Formula & Symmetry & Theory & Result \\
\hline
AgHgInSe3 & Cm & r2SCAN meta-GGA & density 6.385 g/cc; mean nearest-neighbour distance 2.608 Å; unit-cell parameter a 14.32 Å; cell length b 4.294 Å; unit cell dimension c 6.182 Å; conventional-cell β 115.4 degrees \\
SrNi2In3 & P6/mmm & r2SCAN meta-GGA & density 7.225 g/cc; mean nearest-neighbour distance 2.789 Å; unit-cell parameter a 6.056 Å; unit cell dimension c 3.976 Å; average In-site bond length (8 nearest neighbors) 2.838 Å \\